Simulation summary

- Zr4C3O (Cmmm): r2SCAN London penetration depth without defects in r2SCAN, with any correction for spin-orbit coupling 48 nm, coherence length without defects in r2SCAN, with any correction for spin-orbit coupling 1139 nm, product of λ and the phonons' mean square energy in r2SCAN, with any correction for spin-orbit coupling 867 meV², logarithmic mean energy of the phonons that couple 37.4 meV
- Rh₃NiO₆ (P2/m, monoclinic): Meep, on r2SCAN wire-grid extinction ratio at 365 nm 25.3 dB, wire-grid transmittance at 365 nm 66 %
- As10Se3 (R-3m): r2SCAN+D4 volume 22.7 Å³ per atom
- Na₄Si₂₃ (Pm3̄n, cubic): r2SCAN formation energy 0.01 eV per atom